Computed values

With DFT (PBEsol), we obtain for a-Ta$_{54}$Al$_{36}$C$_{10}$ (liquid-quenched) (remark: a learned potential made the glass) a shortest d(C–C) of 2.71 Å, a separation of the closest C–Al pair of 1.91 Å, a separation of the closest C–Ta pair of 2.06 Å, a shortest d(Al–Al) of 2.43 Å, a separation of the closest Al–Ta pair of 2.53 Å and a shortest d(Ta–Ta) of 2.56 Å.